PBE0-D3(BJ)/SMD//B3LYP-D4 predicts that the aqueous cleavage of the Si-O bond of Si(OH)2-O in the ring Si(OH)2O(Si(OH)2O)3 (a cluster model of SiO2) by HF (plus 3 explicit H2O, etchant conc. 1 M, proceeding associatively) (remark: this method missed its lab check) has a free energy of the product complex with respect to the isolated reactants at 25 °C of -10.7 kJ/mol. HSE06-D3(BJ)//r2SCAN+rVV10 predicts that the reaction HfCl4 → HfCl4* (between the inhibitors) at a full inhibitor layer of 3-hexyne (bound by hexyne + H* → C6H11*; 2.7 per nm²) on amorphous TiO2 with 4.1 OH per nm² (1.46 nm² cell) (remark: not checked against measurements; one patch of a glass that a learned potential made) has a ΔE_rxn (separated reactants → adsorbed products) of -2.18 eV. r2SCAN + defect scattering theory gives off-center H on the Si site in MoSi2 (I4/mmm) (remark: not checked against measurements; only the initial slope, as a whole at.% may add far less; may not be converged with the cell's size) an isotropic average of the dilute-limit defect resistivity per at.% of 159 μΩ cm per at.%, a specific residual resistivity along the a axis (dilute limit) of 159 μΩ cm per at.% and an out-of-plane (c-axis) residual resistivity per at.%, dilute limit of 159 μΩ cm per at.%. r2SCAN+rVV10 predicts that antipolar o-HfO2 (Pbca) doped with 12.5 cat.% Y and with F on 6.25% of the anion sites (unstressed, disorder represented by a single Hf28Y4O60F4 quasirandom cell) (remark: not checked against measurements) has an energy referenced to the polar Pca21 structure of -15.4 meV per formula unit. optB88-vdW//r2SCAN+rVV10 gives the reaction O-[C4H12NSi]* + Hf(NMe2)4 → O-Hf(NMe2)3* + [C4H12NSi]NMe2 (Hf(NMe2)4 = tetrakis(dimethylamido)hafnium) at a full inhibitor layer of bis(dimethylamino)dimethylsilane (bound by SiMe2(NMe2)2 + H* → SiC4H12N* + C2H7N; 2.0 per nm²), less one molecule per cell, on beta-Si3N4 (0001) with 6.0 OH and 6.0 NH groups per nm² (1.50 nm² surface unit cell) (remark: not checked against measurements; a structure isn't fully relaxed; from a constrained structure, not a true saddle; the slab has a lower form; the true top may be higher) a transition-state energy relative to the separated reactants of 0.62 eV and a surface reaction barrier starting from the adsorbed state of 2.05 eV. rev-vdW-DF2 gives an adsorbed layer of CH3CH(CH3)O on Al-terminated Al3Ti(110) (1.4 nm² surface supercell) (remark: not checked against measurements; the surface itself rearranges; may be far too high, as forms that rebuild the surface were set aside) an adlayer energy of formation normalized per adsorbate, 6.4 adsorbates per nm², reference gases CH4, H2O and H2 of 1.38 eV. RPBE gives an Ir adatom on Ir(110) (remark: the same calculation in r2SCAN+rVV10 missed its lab check on barriers) a lowest hopping diffusion barrier of 0.939 eV, a second-lowest directional hopping barrier for surface diffusion of 1.333 eV and an adatom–surface atom exchange barrier, Eex of 0.922 eV. PBEsol + dilute-defect thermodynamics predicts that a Ni vacancy defect (Vac_Ni) in NiSi2 (Fm-3m) (remark: the same calculation in r2SCAN missed its lab check on diffusion in compounds; which defect holds an off-stoichiometry is unsure) has an effective defect formation energy E_f,eff from the local Arrhenius slope of concentration at 300 °C, stoichiometric compound of 0.86 eV, an effective formation energy at 300 °C with 0.2 at.% excess Ni of 1.45 eV and an effective formation energy at 300 °C with 0.2 at.% excess Si of 0.02 eV. HSE06//r2SCAN+rVV10 predicts that the removal of one surface atom as GeH2(g) on Si0.5Ge0.5(100)-(2×1), with one H on each dimer atom, after adsorbing 4.9 HCl per nm² (surface unit cell of 1.23 nm²) (remark: not checked against measurements; a rebuilt layer, which a real surface needn't reach; an upper bound; one random arrangement of the alloy) has an energy of removal at the most favourable site found, using surface ligands where any are needed of 3.42 eV. r2SCAN-D4//ωB97X-D3(BJ) predicts that gas-phase SiH3⁺ formation via e⁻ + In(SiH3)2 → In(SiH3) + SiH3⁺ + 2e⁻ (remark: not checked against measurements) has an Eth (thermochemical, 0 K) of 9.64 eV. rev-vdW-DF2 predicts that the dissociation of adsorbed CH2 into adsorbed CH and H on the Ni/Si-terminated NiSi(111) surface (remark: not checked against measurements) has a reaction energy with each species adsorbed separately of 0.02 eV. HSE06 gives a stack of amorphous ZrO2 between TiN(001) electrodes (interface 2) (remark: one small model of the interface; this method failed its lab check) a ΦBn = EC(oxide) − EF(metal) of 1.02 eV. r2SCAN+rVV10 gives an antipolar o-ZrO2 (100) film (Pbca, freestanding, 6 cation layers thick) (indexing cell 10.1 Å × 5.3 Å × 5.1 Å, O-to-NH substitution density of 2 per 27 Å² per side) (remark: not checked against measurements) a layer-averaged cation Bader charge (cation layer 1 from the surface, mean of top and bottom) of 2.52 e, a layer-averaged cation Bader charge (cation layer 2 from the surface, mean of top and bottom) of 2.63 e and a layer-averaged cation Bader charge (cation layer 3 from the surface, mean of top and bottom) of 2.68 e. r2SCAN+rVV10//rev-vdW-DF2 predicts that the surface reaction RuO(CH2CHCHCH2)_ads → Ru(CH2CHCHCH2)_ads + O_ads on single-crystal Ru(0001) (remark: the same calculation in rev-vdW-DF2 missed its lab check) has an Ea from the adsorbed reactant of 0.28 eV. scalar-relativistic r2SCAN gives an isolated pair of neutral Be and Mg atoms (lowest electronic state found, spin-unrestricted) a number of excess majority-spin electrons at a distance of 0.7 Å of 2, a number of excess majority-spin electrons at a distance of 0.8 Å of 2, a number of excess majority-spin electrons at a distance of 0.9 Å of 2, a number of excess majority-spin electrons at a distance of 1 Å of 2, a number of excess majority-spin electrons at a distance of 1.1 Å of 2 and a number of excess majority-spin electrons at a distance of 1.2 Å of 2. r2SCAN+rVV10 gives Hf(NEtMe)4 adsorbed on 4H-SiC(0001), with one OH on each top Si atom (molecular adsorption, coverage 0.56 nm⁻²) (remark: an idealized termination) a deformation energy of the surface of 0.04 eV, an energy cost of distorting the adsorbate from its free geometry to its adsorbed geometry of 0.25 eV, an interaction energy (E_int) of the distorted fragments, adsorbate and surface of -1.05 eV and a nonlocal vdW term of the adsorption energy of -0.73 eV.